Simulation summary

## Hf4NiAs [I422]
r2SCAN meta-GGA results
bulk elastic modulus: 143 GPa

## Nb3Ge2 [P4/mbm, #127]
DFT (PBEsol) results
electrical resistivity due to phonon scattering at 300 K along the least resistive direction: 46.22 uOhm cm
ρ_max/ρ_min over crystal directions: 2.18
electron-phonon resistivity at 77 K in the Ziman approximation: 8.88 uOhm cm
temperature coefficient of the phonon-limited resistivity at 300 K: 0.362 % per K
Drude scattering time τ at 300 K: 5.9 fs
unscreened plasma energy ħω_p calculated with the PBEsol functional: 3.82 eV

## Ag2MgSiTe4 [I-42m, #121]
HSE06 hybrid DFT results
theoretical band gap Eg: 1.43 eV

## BiScO4 [P2/c, #13]
AMSET (on r2SCAN's bands) results
μe in the photodiode: 119.7 cm²/(V s)
μh (photodiode): 6.9 cm²/(V s)